- Cu2InAlO4 (space group C2/m), neutral In vacancy, 32-atom cell, from the pure elements: r2SCAN formation energy 5.1 eV
- zinc-blende lithium chloride, neutral Cl vacancy, 54-atom cell, Cl-rich: HSE06 (remark: doubtful: it includes the strain energy of another functional's geometry) formation energy 4.9 eV
- intermetallic Ca2AgZn5 (space group P21/m), neutral Zn vacancy (8-fold site), 32-atom cell, from the pure elements: PET-OMAD-S (machine-learned potential) formation energy 1.0 eV
- GaIn2PSb2 (space group P3m1), neutral Sb vacancy (next to 3 Ga and 1 In), 24-atom cell, from the pure elements: HSE06 (remark: doubtful: it includes the strain energy of another functional's geometry) formation energy 3.1 eV
- CaPt4Si2 (calcium platinum silicide) (space group P42/mnm), neutral Pt on the Si site, 28-atom cell, from the pure elements: OFR2 (remark: doubtful: it includes the strain energy of another functional's geometry) formation energy 1.7 eV
- Pb2HfSnO6 (space group R3), neutral Pb vacancy (site 1 of 2), 30-atom cell, from the pure elements: HSE06 formation energy 4.4 eV
- La4PtSeS2 (space group P2/m), neutral S vacancy (site 1 of 2), 32-atom cell, from the pure elements: r2SCAN+D3(BJ)+SOC (remark: doubtful: it includes the strain energy of another functional's geometry) formation energy 5.7 eV
- ordered Sc2Hf0.5Ti0.5O5 (space group Cm), neutral O vacancy (site 5 of 10), 48-atom cell, from the pure elements: HSE06 (remark: doubtful: it includes the strain energy of another functional's geometry) formation energy 6.7 eV
- Au5Ag4In2 (space group Pbam), neutral Au-on-In antisite, 44-atom cell, from the pure elements: HSE06 (remark: doubtful: it includes the strain energy of another functional's geometry) formation energy 0.3 eV
- SrPd2Zn (space group C2/m), neutral Pd-on-Sr antisite (20-fold site), 36-atom cell, from the pure elements: rev-vdW-DF2 (remark: doubtful: it includes the strain energy of another functional's geometry) formation energy 1.7 eV
- Sc3ZnO (space group Pm-3m), neutral Zn vacancy, 40-atom cell, from the pure elements: r2SCAN+rVV10 formation energy 4.2 eV
- Nb5S2 (space group P-1), neutral Nb vacancy (13-fold site), 28-atom cell, Nb-rich: HSE06 (remark: doubtful: it includes the strain energy of another functional's geometry) formation energy 1.7 eV
- intermetallic Ti4Al3 (space group Cmmm), neutral Ti vacancy (15-fold site), 28-atom cell, Al-rich: HSE06 (remark: doubtful: it includes the strain energy of another functional's geometry) formation energy 3.2 eV
- intermetallic TiTa2Fe3 (space group P4/mmm), neutral Fe vacancy (14-fold site), 24-atom cell, from the pure elements: PET-OMat-S (machine-learned potential) formation energy 1.8 eV
- La8As4PSe3 (space group R-3m), neutral As vacancy (site 2 of 2), 32-atom cell, from the pure elements: r2SCAN formation energy 4.6 eV
- PuB2C (space group R-3m), neutral C on the B site, 24-atom cell, from the pure elements: r2SCAN (remark: doubtful: it includes the strain energy of another functional's geometry) formation energy 0.7 eV
- Ni3Cu4 (space group I4/mmm), neutral Ni-on-Cu antisite (site 1 of 2), 35-atom cell, Ni-rich: r2SCAN+rVV10 (remark: doubtful: it includes the strain energy of another functional's geometry) formation energy 0.2 eV
- Sn4GeSi9 (space group Cm), neutral Sn vacancy (site 4 of 4), 42-atom cell, from the pure elements: LDA (remark: doubtful: it includes the strain energy of another functional's geometry) formation energy 1.8 eV
- ordered Hf0.6Zr0.4S1.2Te0.8 (space group P1), neutral Te vacancy (site 3 of 4), 30-atom cell, from the pure elements: BEEF-vdW (remark: doubtful: it includes the strain energy of another functional's geometry) formation energy 2.4 eV
- intermetallic Sr3Mg9Zn2 (space group Immm), neutral Sr vacancy (17-fold site), 42-atom cell, from the pure elements: vdW-DF3-opt1 (remark: doubtful: it includes the strain energy of another functional's geometry) formation energy 1.6 eV
- ScHfN (scandium hafnium nitride) (space group P3m1), neutral Sc vacancy, 27-atom cell, from the pure elements: optB88-vdW (remark: doubtful: it includes the strain energy of another functional's geometry) formation energy 3.3 eV
- intermetallic ScHf3Zr2 (space group P-62m), neutral Zr on the Sc site, 48-atom cell, from the pure elements: PBEsol formation energy 0.1 eV
- Nb2WAlC2 (niobium tungsten aluminum carbide) (space group P3m1), neutral W vacancy (6-fold site), 48-atom cell, from the pure elements: PBEsol formation energy 2.0 eV
- Ga3Al5As8 (space group Pmm2), neutral Ga vacancy (site 2 of 2), 64-atom cell, from the pure elements: r2SCAN (remark: doubtful) formation energy 4.2 eV